DFT results

CuSe (space group P4/nmm) was studied in r2SCAN+rVV10, where its net magnetic moment μ equals 0.00 Bohr magnetons per atom.